First-principles data

Within HSE06 on r²SCAN geometries, an interstitial Ni in organosilicate glass (SiCOH) with a methyl-to-Si ratio of 1 (EF = (E_VBM + E_CBM)/2) (remark: not checked against measurements; the glass is a bond-switching model; a higher charge may be more stable) is found to have an equilibrium charge state of 1 e. Ni on Ga's site at the P core of the 90° Shockley partial in Ga1 P1 in F-43m (Burgers vector 1/6⟨112⟩, line along ⟨110⟩, glide plane (111), core structure: glide set, with the double-period reconstruction, one defect per 15.4 Å of line) was studied in HSE06 on r²SCAN geometries (remark: not checked against measurements), where its ground-state charge of the core-segregated defect with EF at the middle of the band gap equals -2 e, its equilibrium charge state q in the bulk for EF = E_VBM + Eg/2 equals -1 e, its charge transition level ε(0/-1) in the bulk, relative to the VBM equals 0.38 eV and its charge transition level ε(-1/-2) in the bulk, relative to the VBM equals 1.64 eV. Within r²SCAN+rVV10 on r²SCAN geometries, an extra Cr atom in amorphous Si3N4 (Fermi level at mid-gap) (remark: not checked against measurements; a learned potential made the glass; no lower charge was tried; the guest binds to a flaw of the glass in some cells) is found to have an equilibrium charge state of 0.00 e. an extra Y atom in phosphosilicate glass with one P to eight Si (Fermi level at mid-gap) was studied in DFT-r2SCAN (remark: not checked against measurements; the glass is a bond-switching model), where its equilibrium charge state equals 1 e. Within HSE06 on r²SCAN geometries, interstitial Ta at the Frank partial of vacancy type in Si in Fd-3m (Burgers vector 1/3⟨111⟩, line along ⟨110⟩, fault plane (111), core structure: 5/7 ring, with every atom fourfold, one defect per 15.4 Å of line) (remark: not checked against measurements) is found to have a ground-state charge of the core-segregated defect with EF at the middle of the band gap of 0.00 e, an equilibrium charge state q in the bulk for EF = E_VBM + Eg/2 of 0.00 e, a Fermi level above the bulk VBM at which the defect at the core changes between charge states +1 and 0 of 0.52 eV, a Fermi level above the bulk VBM at which the defect at the core changes between charge states 0 and -1 of 0.62 eV, a charge transition level ε(+2/+1) in the bulk, relative to the VBM of 0.38 eV and a charge transition level ε(+1/0) in the bulk, relative to the VBM of 0.55 eV. La_i in amorphous Nb₂O₅ (EF = (E_VBM + E_CBM)/2) was studied in PBEsol on r²SCAN geometries (remark: not checked against measurements; a learned potential made the glass), where its equilibrium charge state equals 3 e. Interstitial Al at the Si core of the 90° Shockley partial in C1 Si1 in F-43m (Burgers vector 1/6⟨112⟩, line along ⟨110⟩, glide plane (111), core structure: glide set, with the double-period reconstruction, one defect per 12.3 Å of line) was studied in HSE06 on r²SCAN geometries (remark: not checked against measurements), where its ground-state charge of the core-segregated defect with EF at the middle of the band gap equals 3 e, its equilibrium charge state q in the bulk for EF = E_VBM + Eg/2 equals 3 e, its Fermi level above the bulk VBM at which the defect at the core changes between charge states +3 and +1 equals 1.22 eV and its Fermi level above the bulk VBM at which the defect at the core changes between charge states +1 and -1 equals 2.12 eV. an interstitial Ir atom in low-density a-SiO₂ (EF = (E_VBM + E_CBM)/2) was studied in r²SCAN+rVV10 on r²SCAN geometries (remark: not checked against measurements; the glass is a bond-switching model), where its equilibrium charge state equals 0.00 e. Within HSE06 on r²SCAN geometries, Mg_i in amorphous Na₂Si₂O₅ (EF = (E_VBM + E_CBM)/2) (remark: not checked against measurements; a learned potential made the glass) is found to have an equilibrium charge state of 2 e. Within HSE06 on r²SCAN geometries, Zr_i in amorphous HfO₂ (EF = (E_VBM + E_CBM)/2) (remark: not checked against measurements; a learned potential made the glass) is found to have an equilibrium charge state of 4 e. Within PBEsol on r²SCAN geometries, Ir_i in amorphous ZrO₂ (EF = (E_VBM + E_CBM)/2) (remark: not checked against measurements; a learned potential made the glass) is found to have an equilibrium charge state of 1 e. Co on Al's site at the threading edge (a-type) dislocation in Al1 N1 in P6₃mc (Burgers vector 1/3⟨11-20⟩, line along [0001], glide plane (1-100), core structure: 4 ring, one defect per 10.0 Å of line) was studied in HSE06 on r²SCAN geometries (remark: not checked against measurements), where its ground-state charge of the core-segregated defect with EF at the middle of the band gap equals -1 e, its equilibrium charge state q in the bulk for EF = E_VBM + Eg/2 equals -1 e, its Fermi level above the bulk VBM at which the defect at the core changes between charge states +1 and 0 equals 0.73 eV, its Fermi level above the bulk VBM at which the defect at the core changes between charge states 0 and -1 equals 2.06 eV, its charge transition level ε(+1/0) in the bulk, relative to the VBM equals 0.56 eV and its charge transition level ε(0/-1) in the bulk, relative to the VBM equals 2.11 eV.